{"formula": "cubic diamond (C)", "case": "pair made of a magnesium substitutional and an oxygen substitutional, charge +1, spin 3/2, about Cs symmetry", "xc": "DD-PBE0 on HSE06 geometries", "remark": "the ground state is unsure", "total carbon spin population [electrons]": 2.77, "total magnesium spin population [electrons]": 0.13, "total oxygen spin population [electrons]": 0.10}
{"formula": "4H-SiC", "case": "platinum substitutional on silicon, 4H polytype, charge +1, spin 1/2, on the hexagonal site of Si, about Cs symmetry", "xc": "r2SCAN on HSE06 geometries", "total carbon spin population [electrons]": 0.57, "total platinum spin population [electrons]": 0.30, "total silicon spin population [electrons]": 0.13}